Computed values

Sr3Li2Mg2P4 (space group P-3m1) by PBEsol -> second-order elastic constant C13 27.39 GPa, second-order elastic constant C33 84.64 GPa, second-order elastic constant C44 43.81 GPa, ν_VRH 0.189, polycrystalline longitudinal sound velocity 5.885 km/s, aggregate shear-wave velocity V_S 3.645 km/s
GaAl2N2P (space group Cm) by HSE06 -> calculated electronic band gap 0.9 eV
ferroelectric orthorhombic HfO2 by MACE-MPA-0 (machine-learned potential) (remark: without LO-TO splitting) -> highest optical phonon frequency at Γ 703 1/cm; vs observed: HfO2 (monoclinic, P21/c): highest zone-centre phonon = 774 cm⁻¹ (highest Raman-active mode, Raman spectroscopy)
ScPdNi4 (space group F-43m) by SCAN+rVV10 -> volume 12 Å³/atom
BaScGeF (space group P4/nmm) by HSE06 (remark: doubtful) -> directional harmonic mean hole mass ⟨1/m_h*⟩⁻¹ 2.989 m₀
Mg4IrAgSn2 (space group P-6m2) by MS-PBEl -> volume 20 Å³/atom
hexagonal diamond Si, +1.5% [1-100]/[0001] shear strain by PET-MAD-S 1.6 (machine-learned potential) -> elastic strain energy 0.630 meV per atom, shearing stress (τ) 0.682 GPa
AlIn3P2Sb2 (space group Cm) by HISS -> calculated electronic band gap 1.2 eV